According to WC, FrRbK2Br2Cl2 in P2/m (remark: doubtful: it includes the strain energy of another functional's geometry) has an energy of mixing ΔE_mix (reference states: FrRbK2Cl4 and FrRbK2Br4, both in space group P2/m) of 4.769 meV/atom.